The (10-2) surface of MnFeCo (P21/m) was studied in DFT-r2SCAN, where its surface energy γ equals 2.04 J/m2.
Within DFT-r2SCAN, a (001)-oriented SrSn<sub>2</sub>O<sub>3</sub> surface (Ibca, no. 73) is found to have a surface energy γ of 0.06 J/m2.
Within DFT-r2SCAN, a (10-11)-oriented KNbTe<sub>2</sub> surface (P6<sub>3</sub>/mmc, no. 194) is found to have a surface energy γ of 0.38 J/m2.
a (100)-oriented RbKMgSnS<sub>4</sub> surface (I222, no. 23) was studied in DFT-r2SCAN, where its surface energy γ equals 0.26 J/m2.
a (001)-oriented Cs<sub>2</sub>SrI<sub>4</sub> surface (Pbam, no. 55) was studied in DFT-r2SCAN, where its surface energy γ equals 0.15 J/m2.
a (10-12)-oriented SrY<sub>4</sub>Si<sub>3</sub>O<sub>13</sub> surface (P6<sub>3</sub>, no. 173) was studied in DFT-r2SCAN, where its surface energy γ equals 1.20 J/m2.
The (011) surface of La12AgTa3O28 (P2/m) was studied in DFT-r2SCAN (remark: may be polar), where its surface energy γ equals 0.94 J/m2.
Within r2SCAN+rVV10, a (101)-oriented LuPd surface (Cmcm, no. 63) is found to have a surface energy γ of 1.47 J/m2.
Within DFT-r2SCAN, a (10-13)-oriented Sc<sub>3</sub>HfOs<sub>8</sub> surface (P3m1, no. 156) is found to have a surface energy γ of 2.64 J/m2.
Within DFT-PBEsol, a (114)-oriented VRe<sub>4</sub>B<sub>3</sub> surface (I4/mcm, no. 140) is found to have a surface energy γ of 3.29 J/m2.
Within r2SCAN+rVV10, a (113)-oriented Bi<sub>4</sub>O<sub>4</sub>Se<sub>3</sub> surface (Amm2, no. 38) is found to have a surface energy γ of 0.58 J/m2.
a (-111)-oriented Sr<sub>4</sub>Mg<sub>2</sub>WTeO<sub>12</sub> surface (P-1, no. 2) was studied in r2SCAN+rVV10, where its surface energy γ equals 1.57 J/m2.